Calculated properties

crystal & space group & method & result \\
\hline
HfBiSbO$_{6}$ & P$\bar{3}$1c, no. 163 & r2SCAN meta-GGA & field gradient Vzz (O) 7.68 ×10²¹ V/m²; field gradient's asymmetry (O) 0.61; quadrupole coupling size (O) 4.75 MHz; highest NQR line (O) 1.34 MHz \\
C$_{10}$H$_{18}$N$_{2}$O$_{2}$ & P$\bar{1}$, no. 2 & r²SCAN+rVV10 & electrons per atom (filled shells, N 2p) 3.2; band centre from the valence band top (filled shells, N 2p) -3.81 eV \\
PaNaBr$_{4}$ & C2/m, no. 12 & r²SCAN+rVV10 & hole mass (along b) 1.5 m_e \\
Nb3AsTe3 & P63/m & r2SCAN meta-GGA & permittivity at 633 nm (ε1) 7.1; permittivity at 633 nm (ε2) 11 \\
TlScS$_{2}$O$_{8}$ & C2/m, no. 12 & r2SCAN meta-GGA & electron density of states mass 8.8 m_e; effective density of conduction states at 300 K 6.5e+20 per cm³; distance to the next conduction band 0.10 eV; hole mass 5.2 m_e; hole density of states mass 10 m_e; effective density of valence states at 300 K 7.9e+20 per cm³ \\
LiPSe$_{2}$ & Cc, no. 9 & r2SCAN meta-GGA & field gradient Vzz (Li) 0.075 ×10²¹ V/m²; field gradient's asymmetry (Li) 0.17; quadrupole coupling size (Li) 0.073 MHz; highest NQR line (Li) 0.037 MHz; field gradient Vzz (P) -9.28 ×10²¹ V/m²; field gradient's asymmetry (P) 0.35 \\
Y5Ni2 & C2/c & r2SCAN meta-GGA & volume 25.7 Å³/atom \\
TlCs$_{2}$IBr$_{2}$ & I4/mmm, no. 139 & r²SCAN+rVV10 & distance to the next valence band 0.82 eV \\